crystal & space group & system & functional & result \\
\hline
Ga$_{4}$SnO$_{8}$ & C2/m, monoclinic & interstitial F atom & r2SCAN, against HSE06's band edges & donor level below the CBM 2.69 eV; acceptor ionization energy 1.62 eV; deepest defect energy level (above the VBM or below the CBM, whichever is closer) 1.62 eV \\
Sr$_{5}$Bi$_{2}$O$_{2}$(010) & Ima2, orthorhombic & - & DFT (r2SCAN) & surface formation energy 0.62 J m-2 \\
Nb$_{10}$Ge$_{6}$C & P$\bar{3}$1m, trigonal & - & DFT (r2SCAN) & mean atomic volume 15.9 Å^3/atom \\
Cs8Mg4(TeO4)(SeO4)7·24H2O & P1 & - & hybrid DFT (HSE06) & theoretical band-gap energy (incl. SOC) 5.49 eV \\